DFT results

[DFT-LDA] Al2CoRu in P4/mmm, (110) surface, 8.2 Å film: density of states within about 0.2 eV of the Fermi energy = 0.997 states/eV per atom
[DFT (PBE)] 3C-carborundum in F-43m, (110) surface, 10.8 Å film, hydrogen-capped: electron affinity (EA) = 3.26 eV
[LAK] C40 chromium disilicide in P6_222 (remark: doubtful: it includes the strain energy of another functional's geometry): heat of formation = -0.06 eV atom⁻¹ [experiment: formation enthalpy -77.3 kJ/mol, or -0.267 eV/atom (298 K)]
[PET-MAD-S 1.6 (machine-learned potential)] Hf2ZrW3N6 in P3: Hill-averaged shear modulus G_H = 156.3 GPa, Young's modulus (Voigt–Reuss–Hill average) = 396.1 GPa, highest zone-center phonon frequency of the computed cell = 709.1 cm-1, mixing enthalpy with respect to P-6 HfWN2 and P-6 ZrWN2 = 1.777 meV per atom, polycrystalline Poisson's ratio ν (Hill average) = 0.267, polycrystalline longitudinal sound velocity = 6.179 km s⁻¹
[DFT-LDA] NbW in Cmmm, (010) surface, 11.4 Å film (remark: doubtful: it includes the strain energy of another functional's geometry): surface energy per unit area = 3.07 J/m^2
[DFT (PBEsol)] Ru2CSi in P21, (100) surface, 4.4 Å film: work function = 4.54 eV
[DFT (PBEsol)] Hf2NbTi2C5 in Imm2: heat of formation = -0.89 eV atom⁻¹
[CHGNet 0.3.0 (machine-learned potential)] rutile VO2 in P42/mnm, (001) surface, 5.7 Å film: surface energy per unit area = 0.65 J/m^2
[DFT (PBEsol)] AgAl2Co in P4/mmm, (110) surface, 6.0 Å film (remark: doubtful): spin polarization around the Fermi energy = -21.92 %, largest local magnetic moment (spin contribution) = 0.392 μB
[DFT (PBEsol)] MoN2W in Pmm2: a-axis length = 2.844 Å, lattice constant b = 2.849 Å, c = 9.858 Å
[optB88-vdW] Ag3Au5 in I4/mmm, neutral V_Au (next to 4 Ag and 8 Au), 32-atom cell, Au-rich (remark: doubtful: it includes the strain energy of another functional's geometry): formation energy E_f = 0.73 eV
[PET-OMat-S (machine-learned potential)] Ag2Au3Pt5 in P1: V/N = 16.6 Å3/atom
[DFT (PBEsol)] S2Se3TeZn6 in C2: heat of formation = -0.65 eV atom⁻¹
[HSE06@PBE] corundum-type indium sulphide, (10-11) surface, 11.0 Å film: valence band maximum below the vacuum level = 7.04 eV
[optB88-vdW] C3Ta2V in Immm, (010) surface, 10.9 Å film (remark: doubtful: it includes the strain energy of another functional's geometry): surface energy per unit area = 1.67 J/m^2
[PBE+D3(BJ)] Sb2SSeI2 in P21/m, neutral Se-on-S antisite, 24-atom cell: mean radial displacement of the defect's first coordination shell (positive outward) = 0.042 Å, greatest distance moved by any host atom = 0.063 Å